DFT results

## monoclinic Pd5Ga4O16 (space group No. 12)
DFT-r2SCAN results
shear modulus μ: 34 GPa
Young's modulus of elasticity: 87 GPa

## hexagonal HfTi2B6 (space group No. 191)
r²SCAN+rVV10 results
magnetization M: 0.00 μB/atom

## KNbSe2 (space group Cm)
r²SCAN+rVV10 results
bulk modulus B: 56 GPa

## cubic PbMoO3
DFT-r2SCAN results
shear modulus μ: 65 GPa
Young's modulus of elasticity: 176 GPa

## tetragonal AlRe2O6 (space group No. 136)
DFT-r2SCAN results
bulk modulus B: 278 GPa

## trigonal TlCoTe2 (space group No. 164)
DFT-r2SCAN results
remark: the magnetic order is undecided
magnetization M: 0.03 μB/atom

## monoclinic Mo2P4O15 (space group No. 4)
r²SCAN+U results
shear modulus μ: 37 GPa
Young's modulus of elasticity: 84 GPa

## rhombohedral VW2B6 (space group No. 166)
r²SCAN+rVV10, with independent particles results
film extinction coefficient at 248 nm: 1.92
Re(ñ) of the film at 248 nm: 2.67

## hexagonal CuTaSe2 (space group No. 186)
r²SCANh results
formation energy per atom: -0.66 eV atom⁻¹

## cubic Fe2VSi (space group No. 225), j: 0.95, double counting: fixed, bands: r2scan, kelvin: 600
r²SCAN+DMFT at 600 K with J = 0.95 eV and a fixed double counting results
relative resistivity variation (assumed scattering rate 1/τ → 0.1/τ): 43 %
electronic contribution to the thermal conductivity of the paramagnetic phase at 600 K (DMFT): 11.7 W/m-K

## trigonal CaGeSi4 (space group No. 164)
DFT-r2SCAN results
formation energy per atom: -0.21 eV atom⁻¹

## hexagonal Zr2NbC3(10-14) (space group No. 194)
DFT-r2SCAN results
surface energy σ: 2.37 J m-2